{"formula": "amorphous InGaZnO4 of low density (4.75 g/cm³)", "case": "O atom (bonded to 1 Ga and 2 Zn; to 2 Ga and 2 Zn without the defect; 2.38 Å from the defect) at an O vacancy (charge +2; the missing O was bonded to 1 In, 1 Ga and 1 Zn; nearest metals In at 2.4 Å, Zn at 2.5 Å, Ga at 3.0 Å, Ga at 3.4 Å and Zn at 3.8 Å)", "xc": "r2SCAN", "remark": "such values missed their lab check; a learned potential made the glass; includes a lasting rearrangement of the glass", "¹⁷O NMR quadrupolar coupling parameter C_Q [MHz]": 4.66, "asymmetry parameter η of the electric field gradient tensor": 0.30}